Computed values

Q: What does DFT-r2SCAN give for Ba3ZnSi3 in Imm2?
A: The colour CIELAB (L*) is 69, the colour CIELAB (a*) is -1, the colour CIELAB (b*) is -2 and the colour CIELAB (C*) is 2.